C15 NbCr₂ (space group Fd3̄m) / BEEF-vdW / elastic constant C33 296 GPa / elastic constant C44 68.9 GPa / elastic constant C66 68.9 GPa
hexagonal NiS / BEEF-vdW / elastic constant C33 166 GPa / elastic constant C44 17.1 GPa / elastic constant C66 36.0 GPa